Calculated properties

interfacial Cl at coincident Rh(111)/Ti(0001), most favourable solute site, one atom per 1.00 nm² of interface, 16:13 surface-cell matching, twisted by 13.9°, Ti lattice strained 1.6% and 1.6% by r2SCAN (remark: an idealized interface, with no sites tried inside the Ti; a lower, rearranged form isn't counted) -> shortest Cl–Ti interatomic distance involving the solute 2.32 Å, shortest Cl–Rh interatomic distance involving the solute 2.34 Å, magnetic moment of the Cl solute (Hirshfeld) 0.00 μB, V_Voronoi of the Cl solute 13.9 Å^3
interfacial Cl in the Ir(111)/Ti-TiN(111) coincidence interface (Ti-terminated TiN), lowest-energy site, one solute atom per 1.02 nm², 16:13 surface unit cell match, twist angle 13.9°, TiN strain 0.8% and 0.8% by r2SCAN (remark: an idealized interface, with no sites tried inside the TiN) -> shortest Cl–Ti interatomic distance involving the solute 2.26 Å, shortest Cl–Ir interatomic distance involving the solute 2.27 Å, shortest Cl–N interatomic distance involving the solute 2.94 Å, atoms-in-molecules (AIM) charge of the Cl solute atom -0.62 e, magnetic moment of the Cl solute (Hirshfeld) 0.00 μB, V_Voronoi of the Cl solute 15.1 Å^3
Cl substituting for Si at the coincidence interface of C54 TiSi2(001) with Si-terminated 3C-SiC(111), most stable site, one solute atom per 0.59 nm², matched at 3:7 surface cells, rotated by 10.7°, SiC strained by 1.6% and 1%, with a the shortest axis and c the longest by r2SCAN (remark: an idealized interface, with no sites tried inside the SiC) -> shortest Cl–Ti interatomic distance involving the solute 2.44 Å, shortest Cl–Si interatomic distance involving the solute 2.76 Å, shortest Cl–C interatomic distance involving the solute 3.29 Å, atoms-in-molecules (AIM) charge of the Cl solute atom -0.79 e, magnetic moment of the Cl solute (Hirshfeld) 0.00 μB, V_Voronoi of the Cl solute 16.1 Å^3
Cl occupying Al sites at the coincidence-lattice interface of Al₃Sc(111) against Ti-terminated TiN(111), lowest-energy site, one solute atom per 0.87 nm², 1:4 surface unit cell match, twist angle 0°, TiN strain -3.4% and -3.4% by r2SCAN (remark: an idealized interface, with no sites tried inside the TiN) -> shortest Cl–Ti interatomic distance involving the solute 2.43 Å, shortest Cl–Sc interatomic distance involving the solute 2.89 Å, shortest Cl–Al interatomic distance involving the solute 3.05 Å, atoms-in-molecules (AIM) charge of the Cl solute atom -1.03 e, magnetic moment of the Cl solute (Hirshfeld) 0.00 μB, V_Voronoi of the Cl solute 17.4 Å^3